orthorhombic WMoTe4 (Pmm2) was studied in RPA@r²SCAN, where its mixing enthalpy with respect to P-6m2 MoTe2 and P-6m2 WTe2 equals -2.983 meV per atom.